Cr2Pd9In [P4/mmm, No. 123]
functional: DFT-r2SCAN
bulk modulus: 166 GPa

CaMg6MnO8 [P4/mmm, No. 123]
functional: r2SCAN+U
bulk modulus: 153 GPa

Sc8C3NSe3 [R-3m]
functional: DFT-r2SCAN
bulk modulus: 116 GPa

Zr4NiRu3 [Pmmm, No. 47]
functional: DFT-r2SCAN
bulk modulus: 176 GPa